First-principles data

At the PBEsol level, Si3C5 [P-43m] (remark: doubtful) shows an energy of mixing from Si and C in the Fd-3m structure of 151.8 meV/atom.